First-principles data

formula, system, method, remark, "mean barrier for the wall to move one step, held flat (with oxygen staying in its cation tetrahedron) [mJ/m²]"
"180° polarization domain wall on the (010) plane of orthorhombic Hf0.964Si0.036O2 (space group No. 29, Pca2_1)", "with the tetragonal pattern reversed and the polar layers in register, which is locally Pbca, one random arrangement of 168 sites", r2SCAN+rVV10, not checked against measurements, 521